Simulation summary

[PBEsol ΔSCF on r²SCAN+rVV10 geometries] hydroxylated wurtzite ZnO(0001), with 5.6 bridging OH per nm², surface Zn atom (bonded to 3 O, and to O of the adsorbate; 1.4 Å below the adsorbate-free surface's top heavy atom; one of 3 alike) beside the adsorbed product of the step OH* + MeSO3H → O3SMe* + H2O, coverage 0.92 per nm² (remark: its lab check passed, but had no case like this; the slab has an unscreened polarization field; the slab's own field lowers the top's lines by roughly 0.2 eV against the substrate's; its calibration, in a metal, may not carry over; the product may have lower forms): core-level Zn 2p3/2 binding energy (from the vacuum level of the adsorbate-free surface, calibrated to one measured line) = 1024.69 eV
[PBEsol ΔSCF on r²SCAN+rVV10 geometries] clean amorphous InGaZnO4, surface Zn atom (bonded to 3 O, and to N of the adsorbate; 1.6 Å below the adsorbate-free surface's top heavy atom) beside intact adsorbed HNMe2, surface coverage 0.86 nm⁻² (remark: its lab check passed, but had no case like this; one small patch, and a learned potential made the glass; its calibration, in a metal, may not carry over): core-level Zn 2p3/2 binding energy (from the vacuum level of the adsorbate-free surface, calibrated to one measured line) = 1027.21 eV